First-principles data

The (001) surface of tetragonal Fe₃₂AsS₃₁ (P4mm, No. 99) was studied in DFT-r2SCAN, where its γ_surf equals 0.05 J/m².